First-principles data

LC-ωPBE-D3(BJ)/SMD//B3LYP-D4 predicts that the aqueous cleavage of the Si-Ge bond of Si(GeH3)(OH)2-GeH3 (a cluster model of SiGe) by water (4 further explicit waters, in pure water, associative path) (remark: this method missed its lab check; the change with temperature is unreliable; ωB97M-V's barriers for Ge and SiGe are far above those from measured etch rates) has a per-bond log10 TST rate (rate in s⁻¹) in water alone at T = 80 °C of -1.3 and a per-bond log10 TST rate (rate in s⁻¹) in water alone at T = 160 °C of -0.5.
harmonic transition-state theory on r²SCAN+rVV10//rev-vdW-DF2 gives the reaction Al(CH3)3* → Al(CH3)2* + CH3* on Al-terminated RuAl(100) precovered with 5.6 Cl per nm² (1.07 nm² cell) (remark: the same calculation in rev-vdW-DF2 missed its lab check on clean surfaces' barriers; the search may have missed a lower arrangement of the layer) a log10 k_f(200 °C) in s⁻¹ of 7.1, a log10 k_f(300 °C) in s⁻¹ of 8.4, a log10 k_f(400 °C) in s⁻¹ of 9.3, a log10 of the backward rate constant in site⁻¹ s⁻¹ at 300 °C and unit coverages of 6.7 and a base-10 logarithm of the reaction probability per incident gas molecule at 300 °C, if not blocked by the layer of 0.0.